When PH$_{2}$* decomposition to PH* + H* over Mo/N-terminated β-Mo$_{2}$N(001) is calculated with harmonic transition-state theory on rev-vdW-DF2 (remark: this method missed its lab check on barriers; the saddle is mainly another motion than the bond's breaking), the log10 of the forward rate constant in s⁻¹ at 200 °C is 12.6, the log10 of the forward rate constant in s⁻¹ at 300 °C is 12.7 and the log10 of the forward rate constant in s⁻¹ at 400 °C is 12.7.